V₂ZrHf₂S₁₀ [R3m, rhombohedral] | DFT (PBE) | highest spin moment of any atom: 1.785 μB
GeSiO₄ [Cmmm, orthorhombic], biaxially strained by -3% in the (001) plane | WC | theoretical electronic band gap: 3.32 eV
GaAlNP [P3m1] | DFT (PBEsol) | mean atomic volume: 15.0 A^3/atom
iron (Fe) [Fm3̄m, cubic] | DFT (PBE) (remark: doubtful) | K_0: 283 GPa; vs lab value: Fe (Im-3m): bulk modulus = 160 GPa (approximate value)